DFT results

Calculations on the (1 1 0) facet of cubic BaCuSi [P2₁3, no. 198] with DFT-PBEsol yield a work function φ of 2.17 eV.
Calculations on the (0 0 1) facet of monoclinic ordered Ba₁.₅Sr₀.₅Ge [P2₁/m, no. 11] with DFT (r2SCAN) yield a surface energy γ of 0.48 J m-2.
Calculations on Th3Sc3Zr4Pt7Au3Pb7Sn3 [R3m] with r²SCAN+rVV10 yield a total magnetic moment per atom of 0.00 μB per atom.
With band alignment in G0W0 (on r²SCAN's bands), we obtain for the (0 0 1) facet of triclinic F₃₅MoNa₆Nb₅O [P1, no. 1] (remark: from the mean of two unlike faces) a G0W0 ionization potential of 12.66 eV and an electron affinity χ of the lowest-energy surface from G_0W_0 of 4.82 eV.
Calculations on orthorhombic F₈MnNi [Pmmn, no. 59] with r²SCAN+rVV10 yield a density of 4.09 g/cc, an energy above the lowest-energy combination of other phases of 8 meV atom⁻¹ and a crystal binding energy relative to isolated atoms of 3.65 eV per atom.
Calculations on monoclinic O₄₈RhTi₂₃ [Cm, no. 8] with r²SCAN+U yield a bulk elastic modulus of 196 GPa.
Calculations on the (112̄0) facet of Ni2In-type Co₂Ge with DFT (r2SCAN) (remark: perhaps lowered by a distortion) yield a surface energy γ of 1.41 J m-2.
With DFT (r2SCAN), we obtain for tetragonal CsTe₄ [I4/mmm, no. 139] a density of 5.53 g/cc, an energy above the lowest-energy combination of other phases of 216 meV atom⁻¹, a crystal binding energy relative to isolated atoms of 2.22 eV per atom and a N(E_F) of 0.58 per eV per atom.
With DFT (r2SCAN), we obtain for the (0001) facet of trigonal B₁₂Cd₂Hf₂Sc₅ [P3̄m1, no. 164] a work function φ of 4.27 eV.
With r²SCAN+rVV10, we obtain for KBiO3 [R-3] a cell volume per atom of 16.8 Å^3/atom.
With DFT (r2SCAN), we obtain for tetragonal Pd₉Si₂Zn₉ [I4mm, no. 107] a calculated energy gap of 0.00 eV.
With DFT (r2SCAN), we obtain for the (0 1 2̄) facet of triclinic CoNi₇Si₈ [P1̄, no. 2] (no spin) a surface energy γ of 2.00 J m-2.